Computed values

At the r2SCAN+rVV10 shifted to the HSE06 gap level, CsInSnCl6 [P312] shows a refractive index at 589 nm (E ⊥ c) of 1.81 and a refractive index along the c axis at 589 nm of 1.78.